First-principles data

Calculations on WBSe₃ in P3̄m1 with r2SCAN+rVV10 yield a shear modulus of elasticity of 36 GPa and a tensile modulus of 88 GPa. Calculations on In₂ZnGeN₄ in I4̄2m with r²SCAN yield a shear modulus of elasticity of 72 GPa and a tensile modulus of 187 GPa. With r2SCAN+rVV10, we obtain for OsAs2P2 in P21/c a shear modulus of elasticity of 107 GPa and a tensile modulus of 262 GPa. Calculations on ZnTh6S4 in Cmcm with r²SCAN yield a shear modulus of elasticity of 32 GPa and a tensile modulus of 87 GPa. With r2SCAN+U, we obtain for cubic perovskite NiRbF₃ a shear modulus of elasticity of 47 GPa and a tensile modulus of 120 GPa. Calculations on Ga₂Cd₃Si₂As₂P₂S₄ in Pc with r²SCAN yield a shear modulus of elasticity of 27 GPa and a tensile modulus of 68 GPa. Calculations on YCI in P21/c with r2SCAN+D4 yield a shear modulus of elasticity of 14 GPa and a tensile modulus of 35 GPa. With r²SCAN, we obtain for Al₂CaO₄ in P2₁/m a shear modulus of elasticity of 100 GPa and a tensile modulus of 251 GPa. With r²SCAN, we obtain for Al₃FeN₄ in P4̄3m a shear modulus of elasticity of 108 GPa and a tensile modulus of 275 GPa. Calculations on Ba2HfTaO6 in Fm-3m with r²SCAN yield a shear modulus of elasticity of 98 GPa and a tensile modulus of 249 GPa. Calculations on WO₃ in R3c with r²SCAN yield a shear modulus of elasticity of 28 GPa and a tensile modulus of 69 GPa. With r²SCAN, we obtain for NbZrO₃N in P1̄ a shear modulus of elasticity of 104 GPa and a tensile modulus of 271 GPa. With r2SCAN+rVV10, we obtain for Sc2BiTe in Pbcm a shear modulus of elasticity of 40 GPa and a tensile modulus of 101 GPa. With r²SCAN, we obtain for MgGeN2 in Pmc21 a shear modulus of elasticity of 87 GPa and a tensile modulus of 221 GPa. With r²SCAN, we obtain for TaHf₃C₄ in Pm3̄m a shear modulus of elasticity of 215 GPa and a tensile modulus of 510 GPa. Calculations on Zn₄GeAs₂S₃ in I4̄m2 with r²SCAN yield a shear modulus of elasticity of 39 GPa and a tensile modulus of 99 GPa. With r²SCAN, we obtain for CsNiTe in Pnma a shear modulus of elasticity of 10 GPa and a tensile modulus of 26 GPa. With r²SCAN, we obtain for KB₆ in Pm3̄m a shear modulus of elasticity of 113 GPa and a tensile modulus of 266 GPa. Calculations on MAX-phase SnHf₂N with r²SCAN yield a shear modulus of elasticity of 83 GPa and a tensile modulus of 213 GPa. Calculations on Al₃Co₂Mn₅V₂ in I4̄m2 with r²SCAN yield a shear modulus of elasticity of 89 GPa and a tensile modulus of 198 GPa. Calculations on Tc₂MoTi in Fm3̄m with r²SCAN yield a shear modulus of elasticity of 128 GPa and a tensile modulus of 331 GPa. Calculations on Heusler SnZrCo₂ with r²SCAN yield a shear modulus of elasticity of 87 GPa and a tensile modulus of 222 GPa. Calculations on LaO₃ in Cmcm with r²SCAN yield a shear modulus of elasticity of 38 GPa and a tensile modulus of 101 GPa. With r2SCAN+rVV10, we obtain for Cd₄AsPI₂ in Pc a shear modulus of elasticity of 10 GPa and a tensile modulus of 27 GPa. Calculations on MAX-phase InZr₂N with r²SCAN yield a shear modulus of elasticity of 86 GPa and a tensile modulus of 215 GPa. With r²SCAN, we obtain for Al₃Ir₂ in Immm a shear modulus of elasticity of 108 GPa and a tensile modulus of 278 GPa. Calculations on Be3CrN4 in P-43m with r²SCAN yield a shear modulus of elasticity of 135 GPa and a tensile modulus of 334 GPa. With r²SCAN, we obtain for RbCu3O2 in P-3m1 a shear modulus of elasticity of 9 GPa and a tensile modulus of 24 GPa. With r2SCAN+rVV10, we obtain for Mg3BeTe4 in P-43m a shear modulus of elasticity of 17 GPa and a tensile modulus of 45 GPa. Calculations on Sc₁₀O₆Se₉ in C2/m with r2SCAN+rVV10 yield a shear modulus of elasticity of 56 GPa and a tensile modulus of 139 GPa. With r²SCAN, we obtain for TiBe2C2 in P-3m1 a shear modulus of elasticity of 231 GPa and a tensile modulus of 521 GPa. Calculations on CsKNaAlH2F4 in I-4m2 with r2SCAN+rVV10 yield a shear modulus of elasticity of 24 GPa and a tensile modulus of 62 GPa.